At the hybrid DFT (HSE06) level, a (10-10) film of Ca3IrAl3Si2 (about 12 Å thick (on the ordered crystal's own axes), with Ba for the outermost Ca) shows an electronic DOS in a window of about ±0.2 eV centered on the Fermi energy of 0.432 states/eV per atom.